Calculated properties

Within r2SCAN meta-GGA, the neutral C<sub>i</sub> defect in Au<sub>2</sub>Pt<sub>3</sub> in P-3m1 (supercell of 35 atoms) is found to have a largest shift of a host atom of 0.073 Å. The neutral Th<sub>i</sub> defect in SnThRb<sub>2</sub>S<sub>4</sub> in P2/m (supercell of 32 atoms) was studied in r2SCAN meta-GGA, where its largest shift of a host atom equals 2.826 Å.